According to r2SCAN, orthorhombic BaAgInGa₂ (Imm2, #44) has a bulk modulus of 52 GPa.
According to r2SCAN, triclinic LaCoN₃ (P1̄, #2) has a bulk modulus of 74 GPa.